DFT results

When the (11$\bar{2}$0) facet of W$_2$Ag (P$\bar{3}$m1) (film thickness 6.9 Å) is calculated with DFT (PBE), the work function φ is 4.84 eV. When the (010) facet of Ta$_2$NbP$_3$ (Amm2) (film thickness 8.2 Å) is calculated with DFT (r2SCAN) (remark: doubtful: the cell's symmetry or starting geometry may have kept it from a lower structure), the work function φ is 4.12 eV. We ran DFT (PBE) on the (10$\bar{1}$0) facet of hexagonal close-packed zinc metal (film thickness 11.4 Å) and found that its work function φ is 4.27 eV. When Zn (P63/mmc) is measured, the work function is 4.33 eV (relatively uncertain value, photoemission). When the (001) facet of ZrGe$_2$ (zirconium digermanide) (Cmcm) (film thickness 7.5 Å) is calculated with DFT (PBE), the work function φ is 3.94 eV. When a (110) film of TiFe (about 12 Å thick, with Cr for the outermost Fe) is calculated with AM05, the work function φ is 4.41 eV. When the (100) surface of CaNi2Si2 (I4/mmm) (6.0 Å film) is calculated with DFT (PBE), the work function φ is 3.87 eV. We ran DFT (PBEsol) on the (100) facet of ZrFePdSi$_2$ (I$\bar{4}$m2) (film thickness 5.8 Å) (remark: doubtful) and found that its work function φ is 4.26 eV. When the (110) surface of Ta2NbC2Si (I4mm) (4.4 Å film) is calculated with DFT (PBE), the work function φ is 4.26 eV.